Calculated properties

Compound & System & Functional & Remark & Energy relative to 1 perovskite BaSnO3 + 1 rock-salt BaO [meV per formula unit] \\
\hline
Ruddlesden-Popper Ba2SnO4 & stress-free & PBEsol & not checked against measurements & -478.5 \\